First-principles data

DFT (r2SCAN) predicts that Y3PdCu [R3] has an E_form of -0.44 eV atom⁻¹. DFT (r2SCAN) predicts that LiTaW3S8 [P63/mmc, no. 194] has a shear modulus μ of 37 GPa and a Young's modulus of 90 GPa. DFT (r2SCAN) gives the (001) face of TaW2Ge [P4/nmm, no. 129] a surface energy γ of 0.77 J/m2. r2SCAN+rVV10 gives Ga3AlSe6 [P2/m, no. 10] a V/N of 25.1 Å3/atom. DFT (r2SCAN) gives the (001) face of FeCoP [Pnma, no. 62] a surface energy γ of 1.98 J/m2. DFT (r2SCAN) gives Cs4BaCaH8 [P4/nmm, no. 129] a calculated Eg^dir of 2.38 eV. DFT (r2SCAN) gives the (130) face of Ti3GaN [Cmcm, no. 63] a work function φ of 3.96 eV. r2SCAN+rVV10 gives TiNb8Ga8Sb7 [P4mm, no. 99] a compression modulus of 128 GPa. r2SCAN+U predicts that Cs15KLi16Co7O28(CO4) [P1, no. 1] has a max. atomic moment of 2.96 μ_B, a saturation magnetic polarisation Js of 0.05 T and an energy of the lowest non-ferromagnetic order relative to the ferromagnetic state of -5 meV per magnetic atom. DFT (r2SCAN) predicts that LaHoSiO4Te [Pbcm, no. 57] has a high-frequency dielectric constant ε∞ (r2SCAN) of 5.51. r2SCAN+rVV10 predicts that Be3ReO3N2H [Pm, no. 6] has a shear modulus μ of 98 GPa and a Young's modulus of 251 GPa. r2SCAN+rVV10 predicts that the (100) face of Rb2GeCl4 [Pnma, no. 62] has a surface energy γ of 0.25 J/m2. DFT (r2SCAN) predicts that Ba2CuH4Cl [Ama2, no. 40] has a magnetization M of 0.00 μB per atom. DFT (r2SCAN) predicts that MnAg3In2 [P-3m1, no. 164] has a V/N of 18.7 Å3/atom. DFT (r2SCAN) gives LaNbC2 [Pnma, no. 62] a calculated energy band gap of 0.00 eV. DFT (r2SCAN) gives the (001) surface of Zn4InAl5S12 [P1] a surface energy γ of 0.52 J/m2.